compound  symmetry  functional  shear modulus [GPa]  Young's modulus [GPa]  Poisson ratio  density [g/cm³]  hydrostatic bulk modulus [GPa]  universal anisotropy index
SrGd2O4  Pnma  DFT (r2SCAN)  60.6  153  0.26  7.31  101  0.31